Calculated properties

In$_2$SiF$_6$ (space group Fm-3m, cubic) / PBEsol / formation energy -2.54 eV/atom
Ge$_3$Si$_3$N$_8$ (space group C2, monoclinic) / PET-OMat-S (machine-learned potential) / formation energy -0.56 eV/atom
Ag$_2$InSn (space group Cmmm, orthorhombic) / r2SCAN / formation energy 0.09 eV/atom
In$_3$Ga (space group Fm-3m, cubic) / PBEsol / formation energy 0.06 eV/atom